Calculated properties

GW (G₀W₀@r²SCAN) gives a P_O center (site 2 of 3) in CsLi2H3O3 (space group P21/m) (8.33% P) (remark: doubtful) a calculated largest spacing between adjacent energy levels near the Fermi level of 3.158 eV. r²SCAN+D3(BJ)-ATM gives BaScAu (1 0 0) (space group P4/nmm) (9.6 Å film) a density of electronic states g(E) within roughly 0.2 eV on either side of the Fermi level of 1.289 states/eV per atom.